First-principles data

Within WC, ScHfBi (space group P4/nmm) (remark: without LO-TO splitting) is found to have a highest Γ-point phonon frequency of 210 cm-1. Zr4PSe5 (space group C2/m) was studied in PET-OMat-S (machine-learned potential) (remark: without LO-TO splitting), where its highest Γ-point phonon frequency equals 385 cm-1. Ta3W2 (space group C2/m) was studied in DFT (PBEsol) (remark: without LO-TO splitting), where its highest Γ-point phonon frequency equals 201 cm-1. Within DFT (PBEsol), MgZnO2 (space group I-42d) (+1.5% biaxial strain in the (001) plane) (remark: without LO-TO splitting) is found to have a highest Γ-point phonon frequency of 536 cm-1. Ru2As3P (space group Pm) was studied in DFT (PBEsol) (remark: without LO-TO splitting), where its highest Γ-point phonon frequency equals 420 cm-1. Within DFT (r2SCAN), Pb2HgSe2Te (space group Cm) (remark: without LO-TO splitting) is found to have a highest Γ-point phonon frequency of 157 cm-1. Pt2Pb5 (space group R-3m) was studied in DFT (PBEsol) (remark: without LO-TO splitting), where its highest Γ-point phonon frequency equals 112 cm-1. Within SevenNet-0 (machine-learned potential), Mn4Fe5Si3 (space group Imm2) (remark: without LO-TO splitting) is found to have a highest Γ-point phonon frequency of 346 cm-1.